Calculated properties

crystal & symmetry & case & measured & functional & remark & result \\
\hline
CrPtTe$_2$ & P-3m1 & (11-20) facet, 8.3 Å thick film & - & WC & - & D(E) averaged from about 0.2 eV below to about 0.2 eV above E$_F$ 0.737 states/eV per atom; maximum local spin moment 3.521 μ_B \\
Li$_2$CrO$_3$ & Cc & (010) facet, 4.2 Å thick film & - & DFT (LDA) & - & maximum local spin moment 1.776 μ_B \\
HfWC & P3m1 & (11-20) facet, 7.7 Å thick film & - & DFT-PBEsol & - & surface energy per unit area 3.2 J/m^2 \\
SrMg2N2 & P-3m1 & (11-20) surface, 5.5 Å film & - & PBE+D3(BJ) & doubtful: the gap is so narrow that the bands may be crossed or inverted & calculated minimum vertical band gap 0.065 eV \\
L11 CoPt & - & (10-10) facet, 4.7 Å thick film & - & DFT-PBE & - & D(E) averaged from about 0.2 eV below to about 0.2 eV above E$_F$ 1.280 states/eV per atom; spin polarisation in the vicinity of the Fermi level -69.62 %; maximum local spin moment 2.010 μ_B \\
AuAg & R-3m & (10-10) facet, 5.1 Å thick film & - & DFT-PBE & - & calculated band-gap energy 0.0 eV \\
Ni$_3$RuGeSi & Pmn2$_1$ & - & - & MACE-MPA-0 (machine-learned potential) & - & enthalpy of formation -0.4 eV atom⁻¹ \\
ordered In$_{0.5}$Ga$_{0.5}$Se & P-3m1 & sheet, thickness 1 layer & - & PBE+D3(BJ) & - & enthalpy of formation -0.4 eV atom⁻¹ \\
LaAsTe & Pnma & (010) facet, 8.3 Å thick film & - & DFT-PBEsol & - & E$_{vac}$ − E$_{VBM}$ 4.0 eV \\
NaCu4O4 & P-3m1 & - & - & MACE-MPA-0 (machine-learned potential) & - & ω$_{max}$(Γ) of the simulation cell 468.4 cm-1 \\
ZnMn$_2$Se$_4$ & I4$_1$/amd & - & - & DFT-PBE & - & a-axis lattice constant 7.569 angstrom; length of lattice vector c 10.65 angstrom \\
MgZn$_2$S$_2$Se & P3m1 & (11-20) facet, 7.8 Å thick film & - & DFT-PBEsol & - & E$_{vac}$ − E$_{CBM}$ 3.6 eV \\
Ba$_2$SrSn$_3$O$_9$ & P-3m1 & Cl$_{\mathrm{O}}$ (4-fold site), 1 of 18 replaced & - & SevenNet-l3i5 (machine-learned potential) & - & ΔE$_{sub}$ 2.3 eV \\
Al$_6$P$_3$SbAs$_2$ & Pm & - & - & HSEsol & - & calculated band-gap energy 1.2 eV \\
Zr4TiC5 & C2/m & - & - & PET-MAD-S 1.6 (machine-learned potential) & - & lowest ω$_{opt}$(Γ) (< 0 if imaginary) 161.8 cm-1 \\
YInSSe$_2$ & R3m & - & - & HSE06@PBE & - & calculated minimum vertical band gap 2.505 eV \\
NiAgAl$_2$ & R3m & - & - & MACE-MPA-0 (machine-learned potential) & - & arithmetic mean of the Voigt and Reuss shear moduli 34.30 GPa; Hill-averaged Young's modulus 92.63 GPa; elastic constant C$_{11}$ 137.9 GPa; elastic constant C$_{12}$ 84.40 GPa; elastic constant C$_{13}$ 72.62 GPa; elastic constant C$_{33}$ 201.3 GPa \\
ordered BeBr$_{0.5}$Cl$_{1.5}$ & Cm & - & - & PBEsol+D3 & - & alloy formation enthalpy from the Ibam parent compounds BeCl$_2$ and BeBr$_2$ 2.681 meV per atom \\
PbSnO2 & P4/nmm & sheet, 3 layers & - & revPBE+D3(BJ) & doubtful & E$_{vac}$ − E$_{VBM}$ 3.1 eV \\
ordered Ta$_{1.5}$Nb$_{0.5}$O$_5$ & Cm & - & - & DFT-PBEsol & - & enthalpy of formation -2.8 eV atom⁻¹ \\
TiGeO$_4$ & Cmmm & - & - & revPBE & doubtful: it includes the strain energy of another functional's geometry & enthalpy of formation -2.1 eV atom⁻¹ \\
MoP & P-6m2 & (11-20) surface, 8.0 Å film & - & DFT (r2SCAN) & - & D(E) averaged from about 0.2 eV below to about 0.2 eV above E$_F$ 0.886 states/eV per atom \\
Y$_2$CdZrO$_6$ & P2$_1$/c & - & - & HSE06@PBE & - & calculated minimum vertical band gap 3.450 eV \\
AgNiSn$_2$ & P-3m1 & (10-10) facet, 3.6 Å thick film & - & DFT (LDA) & doubtful: the k-mesh, or the interpolation on it, may be too coarse & D(E) averaged from about 0.2 eV below to about 0.2 eV above E$_F$ 0.631 states/eV per atom \\
LiBeP & P4/nmm & - & a = 3.617, c = 6.032 Å (anti-PbFCl type) & DFT-PBE & - & a-axis lattice constant 3.615 angstrom; length of lattice vector c 6.017 angstrom \\
Ti2CN & C2/m & (010) surface, 4.5 Å film & - & DFT-PBEsol & - & surface energy per unit area 3.6 J/m^2 \\
TaNb$_2$C$_3$ & Immm & (001) facet, 9.5 Å thick film & - & DFT-PBE & - & mean NN distance 2.168 angstrom; extent of the slab's atomic coordinates along the surface normal 7.904 angstrom; shortest nearest-neighbor distance 2.095 angstrom \\
Mn$_2$CoAu & P4/mmm & - & - & SevenNet-0 (machine-learned potential) & not the ground state; doubtful: it relaxed to a cell whose proportions differ from the given one's by over 8% & incompressibility 172 GPa \\
antimony trisulfide & R-3m & sheet, number of layers: 3 & bulk Sb2S3 (Pnma): smallest direct gap 1.72 eV (single crystal, direct, optical absorption) & DFT (LDA) & - & calculated minimum vertical band gap 0.305 eV \\
HfMoN$_2$ & Pnnm & (100) facet, 10.1 Å thick film & - & PET-OMAD-S (machine-learned potential) & - & surface energy per unit area 2.1 J/m^2 \\
GeSi3C3Sn & P3m1 & (11-20) surface, 8.5 Å film & - & DFT (r2SCAN) & doubtful: it includes the strain energy of another functional's geometry & surface energy per unit area 1.1 J/m^2 \\
rutile MgF2 & P42/mnm & neutral F vacancy, 24-atom cell, Mg-rich & - & DFT (r2SCAN) & doubtful: it includes the strain energy of another functional's geometry & defect formation enthalpy ΔH$_f$ 1.5 eV \\